Calculated properties

rev-vdW-DF2 gives IrF4 adsorbed on the Ir(111) surface a shortest bond from adsorbate Ir to surface Ir of 2.62 Å, a shortest bond from adsorbate F to surface Ir of 2.21 Å and a longest Ir-F bond length within the adsorbate of 2.01 Å.